Within r2SCAN+rVV10, AcIrO3 [Pnma] is found to have an average volume per atom of 13.2 A^3/atom.
CdSc2Se4 [Fd-3m, no. 227] was studied in HSE06 hybrid DFT, where its theoretical VBM–CBM gap equals 1.37 eV.
Nb2Mo7RuB10 [P1, no. 1] was studied in r2SCAN meta-GGA, where its E_f equals -0.54 eV atom⁻¹.
LiSr3AlSb2Se2 [P21/c] was studied in r2SCAN meta-GGA, where its average volume per atom equals 29.4 A^3/atom.